Computed values

With HISS+SOC, we obtain for LaYZnAl (Imm2) a calculated band gap of 0.0 eV.
Calculations on GeSi2 (#164) (0.5 GPa) with optB88-vdW yield a calculated band gap of 0.6 eV.
With TPSS, we obtain for NbVW (P-3m1) a calculated band gap of 0.0 eV.
With LDA (VWN), we obtain for GaAl2InAs2Sb2 (#6) (+1.5% biaxial strain parallel to (010)) a calculated band gap of 0.0 eV.
With r²SCAN+rVV10, we obtain for Hf3TiN4 (Pmm2) a calculated band gap of 0.0 eV.
With PBEsol+DMFT, we obtain for the hafnium zirconium niobium silicide HfZrNb2Si2 (#107) a calculated band gap of 0.0 eV.
Calculations on CdAlSbTe (R3m) with r²SCAN yield a calculated band gap of 1.4 eV.
With r²SCAN+SOC, we obtain for the tantalum aluminum silicide Ta2Al3Si (#69) a calculated band gap of 0.0 eV.
Calculations on Ni3SnN (Pm-3m) with WC yield a calculated band gap of 0.0 eV.
Calculations on Cu2Rb2OSe (#38) with LDA yield a calculated band gap of 1.1 eV.
Calculations on B2NAs (I-42d) with HSE yield a calculated band gap of 3.0 eV.
With B3PW91, we obtain for the indium aluminum nitride InAlN2 (#160) (+3% (10-10) biaxial strain, out-of-plane dimension fixed) a calculated band gap of 1.9 eV. Experimentally, Al0.5In0.5N (alloy, wurtzite, P63mc) has an optical gap of 2.56 eV (film, sputtered on sapphire, degenerate n-type 10^20-10^21 cm-3, Burstein-Moss shifted).
With HISS, we obtain for the niobium molybdenum silicide Nb2Mo3Si (#65) a calculated band gap of 0.0 eV.
With HSE, we obtain for Ba4Te3O (#221) a calculated band gap of 1.9 eV.
Calculations on Pb3Si4Ge7 (#160) with LDA yield a calculated band gap of 0.0 eV.
With HSE06+D3, we obtain for Be2Br3I (P1) a calculated band gap of 6.1 eV.
Calculations on InBP2 (R3m) with GGA-PBEsol yield a calculated band gap of 0.0 eV.
Calculations on SrZrN2 (R-3m) with evGW0@r²SCAN yield a calculated band gap of 0.8 eV.
Calculations on the yttrium nickel boride YNiB2 (#38) (uniaxial [100] strain of +2.25%, laterally clamped) with HSE yield a calculated band gap of 0.0 eV.
With mBEEF, we obtain for Tl2Pb2S3 (C2/m) a calculated band gap of 0.8 eV.
Calculations on ZnTa4GeC2 (#187) with GGA-PBEsol yield a calculated band gap of 0.0 eV.
With GGA-PBEsol, we obtain for Bi3Al3CdZn2Te3 (#8) a calculated band gap of 0.2 eV.
Calculations on Lu2SbO2 (#139) with OFR2 yield a calculated band gap of 0.0 eV.
Calculations on PbMgSSe (C2/m) with rVV10 yield a calculated band gap of 1.0 eV.